TiV2C2 (Immm, #71), along: 0 1 0 | r²SCAN | peak tensile stress σ_max of the ideal crystal: 32.1 GPa | critical tensile strain ε_c at peak stress: 10 %
HfSn6Te8 (R-3, #148), along: 0 0 1 | r2SCAN+rVV10 | peak tensile stress σ_max of the ideal crystal: 1.3 GPa | critical tensile strain ε_c at peak stress: 16 %
RhPd23Sb12Te12 (R3, #146), along: 0 0 1 | r²SCAN | peak tensile stress σ_max of the ideal crystal: 7.5 GPa | critical tensile strain ε_c at peak stress: 14 %
InHf4N3 (P63/mmc), along: 0 0 1 | r²SCAN | peak tensile stress σ_max of the ideal crystal: 21.1 GPa | critical tensile strain ε_c at peak stress: 14 %